Computed values

[PET-OMat-S (machine-learned potential)] ZrSnSe4, sheet, +0.5% uniaxial strain in its plane, at right angles to a shortest lattice vector: energy relative to the unstrained cell = 0.143 meV/atom, uniaxial stress, positive in tension = 0.220 N/m